Computed values

KS2Y (#166), electron carriers by HSE06 + spin-orbit coupling => thermopower at room temperature for a doping level of 1e+18 cm⁻³ -536 μV/K, thermopower at room temperature for a doping level of 1e+19 cm⁻³ -339 μV/K, thermopower at room temperature for a doping level of 1e+20 cm⁻³ -156 μV/K, thermopower at room temperature for a doping level of 1e+21 cm⁻³ -43 μV/K
RbNdSe2 (R-3m), electrons by hybrid DFT (HSE06) => thermopower at room temperature for a doping level of 1e+18 cm⁻³ -527 μV/K, thermopower at room temperature for a doping level of 1e+19 cm⁻³ -330 μV/K, thermopower at room temperature for a doping level of 1e+20 cm⁻³ -149 μV/K, thermopower at room temperature for a doping level of 1e+21 cm⁻³ -41 μV/K
As2Te2S (P-1), holes by HSE06 + spin-orbit coupling => thermopower at room temperature for a doping level of 1e+18 cm⁻³ 496 μV/K, thermopower at room temperature for a doping level of 1e+19 cm⁻³ 300 μV/K, thermopower at room temperature for a doping level of 1e+20 cm⁻³ 122 μV/K, thermopower at room temperature for a doping level of 1e+21 cm⁻³ 32 μV/K
GaInO4Zn (#160), electron carriers by r2SCAN + spin-orbit coupling => thermopower at room temperature for a doping level of 1e+18 cm⁻³ -305 μV/K, thermopower at room temperature for a doping level of 1e+19 cm⁻³ -129 μV/K, thermopower at room temperature for a doping level of 1e+20 cm⁻³ -34 μV/K
Ca4N12P6S (#217), holes in the valence band by HSE06 + spin-orbit coupling => thermopower at room temperature for a doping level of 1e+18 cm⁻³ 712 μV/K, thermopower at room temperature for a doping level of 1e+19 cm⁻³ 514 μV/K, thermopower at room temperature for a doping level of 1e+20 cm⁻³ 319 μV/K, thermopower at room temperature for a doping level of 1e+21 cm⁻³ 145 μV/K
BaMg2Si2 (#139), holes in the valence band by HSE06 + spin-orbit coupling => thermopower at room temperature for a doping level of 1e+18 cm⁻³ 5 μV/K, thermopower at room temperature for a doping level of 1e+19 cm⁻³ 5 μV/K, thermopower at room temperature for a doping level of 1e+20 cm⁻³ 6 μV/K, thermopower at room temperature for a doping level of 1e+21 cm⁻³ 11 μV/K
TiGe2O6 (C2/c), holes by HSE06 + spin-orbit coupling => thermopower at room temperature for a doping level of 1e+18 cm⁻³ 706 μV/K, thermopower at room temperature for a doping level of 1e+19 cm⁻³ 508 μV/K, thermopower at room temperature for a doping level of 1e+20 cm⁻³ 313 μV/K, thermopower at room temperature for a doping level of 1e+21 cm⁻³ 133 μV/K
Au2F8Zn (#14), holes in the valence band by HSE06 + spin-orbit coupling (remark: The holes are so heavy that they may hop rather than move in bands, which the calculation assumes) => thermopower at room temperature for a doping level of 1e+18 cm⁻³ 790 μV/K, thermopower at room temperature for a doping level of 1e+19 cm⁻³ 592 μV/K, thermopower at room temperature for a doping level of 1e+20 cm⁻³ 393 μV/K, thermopower at room temperature for a doping level of 1e+21 cm⁻³ 194 μV/K
ErK3O8V2 (#164), holes in the valence band by hybrid DFT (HSE06) => thermopower at room temperature for a doping level of 1e+18 cm⁻³ 759 μV/K, thermopower at room temperature for a doping level of 1e+19 cm⁻³ 561 μV/K, thermopower at room temperature for a doping level of 1e+20 cm⁻³ 364 μV/K, thermopower at room temperature for a doping level of 1e+21 cm⁻³ 172 μV/K
Ba2FO3Y (#129), holes in the valence band by r2SCAN + spin-orbit coupling => thermopower at room temperature for a doping level of 1e+18 cm⁻³ 604 μV/K, thermopower at room temperature for a doping level of 1e+19 cm⁻³ 407 μV/K, thermopower at room temperature for a doping level of 1e+20 cm⁻³ 220 μV/K, thermopower at room temperature for a doping level of 1e+21 cm⁻³ 95 μV/K
PtSnS4 (C2/m), holes by r2SCAN + spin-orbit coupling => thermopower at room temperature for a doping level of 1e+18 cm⁻³ 568 μV/K, thermopower at room temperature for a doping level of 1e+19 cm⁻³ 370 μV/K, thermopower at room temperature for a doping level of 1e+20 cm⁻³ 180 μV/K, thermopower at room temperature for a doping level of 1e+21 cm⁻³ 43 μV/K
AgCuTe3Zr (#12), electron carriers by HSE06 + spin-orbit coupling => thermopower at room temperature for a doping level of 1e+18 cm⁻³ -575 μV/K, thermopower at room temperature for a doping level of 1e+19 cm⁻³ -376 μV/K, thermopower at room temperature for a doping level of 1e+20 cm⁻³ -180 μV/K, thermopower at room temperature for a doping level of 1e+21 cm⁻³ -21 μV/K